Simulation summary

interstitial H near the interfaces of SiO₂ on 4H-SiC(0001) and (000-1) (4.6 Å into the 4H-SiC from interface 1, the Si face, (0001), of 4H-SiC against SiO2, bonded to 1 C + 1 Si at charge +1, bonded to 3 Si at charge -1) was studied in HSE06 (remark: one site in one model; its depth differs with its charge; this method missed its lab check), where its thermodynamic charge-state transition energy (+1/-1) measured from the valence band top of 4H-SiC equals 1.76 eV, its +1/-1 defect level measured down from the conduction-band bottom of 4H-SiC equals 1.37 eV, its thermodynamic charge-state transition energy (+1/-1) measured from the valence band top of amorphous SiO₂ equals 3.87 eV and its depth of the (+1/-1) defect level below the conduction band edge of amorphous SiO₂ equals 3.60 eV.